Calculated properties

With r²SCAN, we obtain for a two-dimensional structure of GeSb2SeTe3 (strained +2.4% along both in-plane axes) (remark: doubtful) an ionization potential (IP) of 5.31 eV. Calculations on a two-dimensional structure of SnS2 with PW91 yield an ionization potential (IP) of 6.79 eV. With HSE06@PBE, we obtain for a two-dimensional structure of GaInSSe (+4.8% in-plane uniaxial strain perpendicular to the shortest lattice vector) (remark: doubtful) an ionization potential (IP) of 6.61 eV. With PBEsol, we obtain for a two-dimensional structure of GeSe (strained +0.8% along both in-plane axes) an ionization potential (IP) of 4.44 eV. Calculations on a two-dimensional structure of ordered W0.5Mo0.5S2 (in the WMoSe4 lattice) with SCAN yield an ionization potential (IP) of 5.82 eV. With PBEsol, we obtain for a two-dimensional structure of ZrHfS3Se an ionization potential (IP) of 6.05 eV. With r²SCAN, we obtain for a two-dimensional structure of MoSeTe (strained -1.2% along both in-plane axes) (remark: doubtful) an ionization potential (IP) of 5.69 eV. Calculations on a sheet of FeGa2S4 (+2.25% biaxial strain in its plane) with rSCAN yield an ionization potential (IP) of 4.62 eV.